Simulation summary

At the r2SCAN+U level, CuCo2(AsO4)2 [P-1] shows an isochoric specific heat capacity (298 K) of 0.519 kJ/(kg K).

According to r²SCAN, SrPd(SeO3)2 [C2/c] has an isochoric specific heat capacity (298 K) of 0.430 kJ/(kg K).

At the r²SCAN level, Sm4O4Se3 [Amm2] shows an isochoric specific heat capacity (298 K) of 0.266 kJ/(kg K).

According to r²SCAN, Pb2(CO3)F2 [Pbcn] has an isochoric specific heat capacity (298 K) of 0.300 kJ/(kg K).

According to r²SCAN, calcium ferrite-type magnesium aluminate has an isochoric specific heat capacity (298 K) of 0.822 kJ/(kg K).

At the r²SCAN level, KYP2O7 [P21/c] shows an isochoric specific heat capacity (298 K) of 0.613 kJ/(kg K).

At the r2SCAN+U level, magnesium iron tin oxide (MgFe2SnO6) [R3] shows an isochoric specific heat capacity (298 K) of 0.537 kJ/(kg K).

At the r2SCAN+rVV10 level, Pt2GeO6 [C2/m] shows an isochoric specific heat capacity (298 K) of 0.278 kJ/(kg K).